## La,Ta co-doped antipolar orthorhombic Pbca Hf0.5Zr0.5O2 with 6.25% La and 6.25% Ta on the cation sites, εxx = εyy = 0% referred to the polar phase's (001) plane, this phase's own lowest-energy orientation, one SQS realization, Hf14Zr14La2Ta2O64
r2SCAN+rVV10 results
effective coordination number of Ta: 6.8
mean interatomic distance from Ta to its bonded neighbors: 2.053 Å
effective coordination number of O: 3.3
mean interatomic distance from O to its bonded neighbors: 2.140 Å

## (Sr, Ta) co-doped monoclinic HfO2 (P21/c) with 3.12% Sr and 6.25% Ta on the cation sites, unstressed, disorder represented by a single Hf29Ta2SrO64 quasirandom cell
r2SCAN+rVV10 results
effective coordination number of Ta: 6.7
mean interatomic distance from Ta to its bonded neighbors: 2.046 Å
effective coordination number of Hf: 6.7
mean interatomic distance from Hf to its bonded neighbors: 2.126 Å
effective coordination number of Sr: 6.8
mean interatomic distance from Sr to its bonded neighbors: 2.364 Å